First-principles data

r2SCAN+rVV10 gives hexagonal ScZr2N3 in P63/mmc a bulk modulus of 241 GPa.
r2SCAN predicts that tetragonal TiTa4AlGe2 in I4/mcm has a net moment of 0.00 μB/atom.
AMSET without the carriers' screening of phonons (r2SCAN's bands fitted to HSE06's, with spin-orbit coupling) predicts that tetragonal CdAs4 in P41212 (temperature: 300, bands: hse06, carriers: holes, doping: 19) has a mobility of holes at 300 K by AMSET of 32 cm²/(V s), a mobility of holes at 300 K by AMSET along the second-best axis of 32 cm²/(V s), a share of polar phonons in the pure crystal's scattering of holes at 300 K of 99 %, a rate at which polar phonons scatter holes in the pure crystal at 300 K of 60.8 per ps, a mobility with 10¹⁹ holes per cm³ at 300 K by AMSET of 29 cm²/(V s) and a conductivity with 10¹⁹ holes per cm³ at 300 K by AMSET of 47 S/cm.
r2SCAN gives tetragonal Hf2(BO4)(PO4) in I-4m2 a volume of 10.0 Å³/atom.
r2SCAN predicts that triclinic Cs4BaSr3As4O12 in P1 has a bulk modulus of 18 GPa.
r2SCAN predicts that orthorhombic NiPtS2 in Pmmm has a net moment of 0.00 μB/atom.
r2SCAN predicts that the (21-31) rhombohedral Rb3Mo2N5 surface in R-3c has a surface energy of 0.86 J/m2.
r2SCAN gives orthorhombic RuIr2ZnGa2SnGe in Pnn2 a net moment of 0.00 μB/atom.
r2SCAN with the gap of HSE06, with independent particles gives YAg3S3 in R-3 a film's extinction coefficient k at 193 nm of 1.62 and a film's refractive index n at 193 nm of 2.28.
DD-r2SCANH gives aragonite CaCO3 an excess of the least direct gap over the band gap by DD-r2SCANH of 0.01 eV.
r2SCAN0, of the electrons alone, at long wavelengths gives Rb4Re2O9 in C2/c a birefringence of 0.032 and a refractive index of 1.632.
r2SCAN gives cubic In7Te in Fm-3m a volume of 28.0 Å³/atom.
r2SCAN's bands fitted to HSE06's (with spin-orbit coupling) gives monoclinic Cd2Sn3O8 in C2/m (temperature: 900, bands: hse06, carriers: electrons, doping: 19) a band gap of the bands used, in HSE06 with spin-orbit coupling of 2.91 eV.
r2SCAN gives tetragonal Sc4MgHfOs4 in P4/m an energy of formation of -0.44 eV/atom.
r2SCAN gives the (111) tetragonal Nb5Si3 surface in I4/mcm a surface energy of 2.69 J/m2.
r2SCAN+rVV10 gives B3 BeTe an energy of formation of -0.46 eV/atom.